DFT results

Cu2USi2 (103) surface (I4/mmm), terminated by Cu over Si | r2SCAN | E_vac − E_F: 4.00 eV
CdCu2SiSeS3 (Cm), missing Se atom, in the growth limit that most favours this defect | r²SCAN with HSE06 band edges | defect formation energy at mid-gap: 1.79 eV